When near-interface oxygen vacancy in a-Hf0.5Zr0.5O2/a-SiO2 (1.2 Å into the amorphous Hf0.5Zr0.5O2 from interface 1, total charge +1, reaction: H in the O vacancy → the vacancy + H on a nearby anion) is calculated with HSE06 hybrid DFT (remark: one path at one site in one model; not checked against measurements), the forward barrier is 2.91 eV, the reverse barrier is 0.53 eV and the reaction energy (final less initial state) is 2.38 eV.
When an O atom (bonded to 2 In and 2 Zn; 3.28 Å from the defect) at an O vacancy (charge +2; the missing O was bonded to 2 In and 2 Zn; nearest metals Zn at 2.3 Å, In at 2.5 Å, In at 2.7 Å, Zn at 3.1 Å and Zn at 3.2 Å) in amorphous indium zinc oxide with an atomic In:Zn ratio of 1:1 is calculated with LAK on r2SCAN geometries (remark: such values missed their lab check; a learned potential made the glass), the quadrupole coupling C_Q of ¹⁷O is 1.70 MHz.
When adsorbed CHCCH on Si-terminated CoSi2(111) is calculated with RPBE//rev-vdW-DF2 (remark: the same calculation in rev-vdW-DF2 missed its lab check), the formation energy (against CH4(g) and H2(g)) is 5.12 eV.
We ran r2SCAN+rVV10 on a free-standing (10-10) film of 4 cation layers cut from wurtzite (P63mc) AlN (bare) (remark: not checked against measurements) and found that its effective coordination number in cation layer 1 (counted from the surface, mean of both faces) is 3.4 and its effective coordination number in cation layer 2 (counted from the surface, mean of both faces) is 4.0.
When the (10-14) twin boundary in corundum Al2O3 is calculated with DFT (PBEsol) (remark: not checked against measurements), the work of separation is 2.70 J/m².
We ran r2SCAN meta-GGA on a free-standing 1.75 nm thick (110) film of Rh (Fm-3m) (13 atomic layers) (remark: this method missed its lab check on elements' work functions; magnetic here, unlike the bulk, perhaps spuriously) and found that its work function is 4.60 eV.
We ran PBE0-D3(BJ)//ωB97X-D3(BJ) on PH2(CF3) → PH2 + CF3 (gas phase) (remark: not checked against measurements) and found that its bond dissociation energy at 0 K is 2.92 eV.
When the gas-phase dissociative ionization e⁻ + Ru(acac)(CO) → Ru(CO) + acac⁺ (rearranged) + 2 e⁻ (acac: acetylacetonato) is calculated with B2GP-PLYP-D3(BJ)//ωB97X-D3(BJ) (remark: not checked against measurements), the thermochemical threshold energy at 0 K is 12.21 eV.
When As on B's site next to interstitial H in cubic BAs (F-43m) (in its lowest form at each charge) is calculated with DD-r2SCAN (remark: not checked against measurements), the lowest principal value of the elastic dipole (positive if it expands the crystal) (charge -1, Fermi level at the valence band top) is 17.6 eV, the middle principal value of the elastic dipole (positive if it expands the crystal) (charge -1, Fermi level at the valence band top) is 19.1 eV and the highest principal value of the elastic dipole (positive if it expands the crystal) (charge -1, Fermi level at the valence band top) is 19.1 eV.
We ran DD-r2SCAN on the vacancy–F complex (V_Si–F_C) in 4H-carborundum (on the hexagonal site of Si and the quasi-cubic site of C, net spin 1 μB at charge -2 and 0 μB at charge -3, in a metastable form at charge -3) (remark: such values missed their lab check) and found that its vertical photoionization energy (electron release from charge -3) is 0.87 eV and its vertical emission energy if radiative (hole capture at charge -3) is 2.64 eV.
When the reaction GaCl3(g) + H* → GaCl2* + HCl(g) (exchange with a surface group; the two bonds swap partners) at a surface Si atom on hydrogen-terminated Si(111) surface (1.15 nm² cell) is calculated with r2SCAN+rVV10 (remark: not checked against measurements), the adsorption energy before reaction (negative if bound) is -0.56 eV, the reaction energy (from the separated reactants to the separated products) is 0.24 eV, the reaction energy (from the separated reactants to the adsorbed products, before desorption) is -0.10 eV and the desorption energy of the gaseous product is 0.34 eV.
When C16 Zr2Ni (I4/mcm) (r2SCAN structure) is calculated with LAK + Boltzmann transport with a constant mean free path (remark: the same calculation in r2SCAN missed its lab check; the mean Hall coefficient's sign depends on the scattering that is assumed), the ordinary weak-field Hall coefficient at 295 K (negative if electron-like) (field along a) is 3.11 ×10⁻¹⁰ m³/C, the ordinary weak-field Hall coefficient at 295 K (negative if electron-like) (field along c) is -0.831 ×10⁻¹⁰ m³/C and the ordinary weak-field Hall coefficient at 295 K (negative if electron-like) (averaged over directions) is 1.80 ×10⁻¹⁰ m³/C.